First-principles data

With HSE06@PBE, we obtain for InGa2AlSb4 (Pmm2) (-2.25% biaxial strain in the (100) plane) a theoretical lowest direct bandgap of 0.852 eV.